Calculated properties

We ran LDA on monoclinic AlIn₂PSb₂(010) surface in Cm, #8 (6.6 Å film) (remark: doubtful: it includes the strain energy of another functional's geometry) and found that its surface energy per unit area is 0.67 J m⁻². When the (110) surface of CdSnS2 in P4/mmm (8.4 Å film) is calculated with PBE+D3(BJ), the surface energy per unit area is 0.48 J m⁻². We ran PET-MAD-S 1.6 (machine-learned potential) on alpha-PbF₂(010) surface (7.7 Å film) and found that its surface energy per unit area is 0.34 J m⁻². We ran EAM (force field) on cubic Co-Cu compound CoCu₃(110) surface in Fm3̄m, #225 (6.1 Å film) and found that its surface energy per unit area is 1.59 J m⁻². Experiment gives Ti (P63/mmc) a mean surface energy of 1.7 J/m². When α-Ti(101̄0) surface (5.1 Å film) is calculated with EAM (force field), the surface energy per unit area is 1.36 J m⁻². We ran PBEsol+U on a (001)-oriented surface of VO₂(R) (7.0 Å film) (remark: doubtful: it includes the strain energy of another functional's geometry) and found that its surface energy per unit area is 1.48 J m⁻². As measured, SiO2 (phase not stated) has a mean surface energy of 0.307 J/m² (silica). We ran MS2 on α-cristobalite SiO₂(100) surface (4.9 Å film) (remark: doubtful: it includes the strain energy of another functional's geometry) and found that its surface energy per unit area is 0.80 J m⁻². In experiments on TiO2 (rutile, P42/mnm), the mean surface energy is 2.2 J/m² (anhydrous surface). When the (001) surface of TiO2 in Pnma (18.0 Å film) is calculated with PBEsol+U (remark: doubtful: it includes the strain energy of another functional's geometry), the surface energy per unit area is 0.76 J m⁻². When beta-Cu₂P₂O₇(110) surface (5.2 Å film) is calculated with MACE-MPA-0 (machine-learned potential), the surface energy per unit area is 0.33 J m⁻². When the (110) surface of InSn in P4/mmm (4.7 Å film) is calculated with PBEsol (remark: doubtful: it includes the strain energy of another functional's geometry), the surface energy per unit area is 0.61 J m⁻². When orthorhombic NiPdGeSi(010) surface in Pmc2₁, #26 (5.9 Å film) is calculated with LDA, the surface energy per unit area is 1.90 J m⁻². When rhombohedral Au-Ag compound AuAg(112̄0) surface in R3̄m, #166 (4.4 Å film) is calculated with PET-OMAD-S (machine-learned potential), the surface energy per unit area is 1.26 J m⁻². We ran PBEsol on the (100) surface of In2Ga3As5 in C2 (9.2 Å film) and found that its surface energy per unit area is 0.80 J m⁻². When γ-MoC(112̄0) surface (8.8 Å film) is calculated with LDA, the surface energy per unit area is 4.04 J m⁻². We ran LDA on monoclinic ZnGeN₂(010) surface in P2₁/c, #14 (15.9 Å film) (remark: doubtful: it includes the strain energy of another functional's geometry) and found that its surface energy per unit area is 1.56 J m⁻². When the (010) surface of YTlGe in Cmcm (20.7 Å film) is calculated with revPBE (remark: doubtful: it includes the strain energy of another functional's geometry), the surface energy per unit area is 0.77 J m⁻². When orthorhombic Bi₂Li₂Se₃S(100) surface in Imm2, #44 (5.6 Å film) is calculated with LDA, the surface energy per unit area is 0.26 J m⁻². When trigonal AlIn₂P₂As(112̄0) surface in P3m1, #156 (6.2 Å film) is calculated with rev-vdW-DF2 (remark: doubtful: it includes the strain energy of another functional's geometry), the surface energy per unit area is 0.81 J m⁻². When orthorhombic PdPtGeSi(100) surface in Pmn2₁, #31 (3.6 Å film) is calculated with WC, the surface energy per unit area is 1.31 J m⁻². When Zr₂CS MAX phase(112̄0) surface (6.8 Å film) is calculated with LDA (remark: doubtful: it includes the strain energy of another functional's geometry), the surface energy per unit area is 2.66 J m⁻². We ran PET-MAD-S 1.6 (machine-learned potential) on the (100) surface of ThSb2 in P4/nmm (10.9 Å film) and found that its surface energy per unit area is 1.15 J m⁻². When a (112̄0)-oriented surface of trigonal Al₂GaAs₃ (aluminum gallium arsenide) in P3m1, #156 (6.0 Å film) is calculated with MACE-MPA-0 (machine-learned potential), the surface energy per unit area is 0.63 J m⁻². We ran PBEsol on cubic Lu-Ga compound LuGa₃(111) surface in Pm3̄m, #221 (4.8 Å film) and found that its surface energy per unit area is 1.15 J m⁻². When the (110) surface of YInN2 in P4/mmm (7.2 Å film) is calculated with PBE, the surface energy per unit area is 0.80 J m⁻².